Computed values

r²SCAN+rVV10 gives Y₄Hf₂ZrO₁₂ (P1) a calculated band gap of 4.95 eV. PBEsol+DMFT predicts that titanium dichloride (C2/m) has a largest lasting moment of a d shell in the paramagnet of 0.160 μB and a largest instantaneous moment of a d shell of 1.558 μB.